Computed values

## (10$\bar{1}$0)-oriented C2 Nb1 Ta1 surface (P$\bar{3}$m1), slab thickness = 8.1 Å
PBE results
remark: doubtful: it includes the strain energy of another functional's geometry
surface formation energy: 2.0 J/m²

## (11$\bar{2}$0)-oriented Al1 Cu1 Ti1 surface (P3m1), slab thickness = 6.9 Å
PBE results
surface formation energy: 1.4 J/m²

## (11$\bar{2}$0)-oriented Ge1 Si1 surface (P$\bar{3}$m1), 7.9-Å-thick slab passivated with hydrogen
HSEsol results
calculated E$_{gap}$: 2.0 eV
experimental value: Si0.5Ge0.5 (alloy, amorphous): optical gap 1.45 eV (film, hydrogenated a-Si,Ge:H, about 50 at.% Ge, glow discharge, Tauc plot)

## (010)-oriented As1 Ga2 In1 P2 surface (Imm2), slab thickness = 8.0 Å
PET-MAD-S 1.6 (machine-learned potential) results
surface formation energy: 0.7 J/m²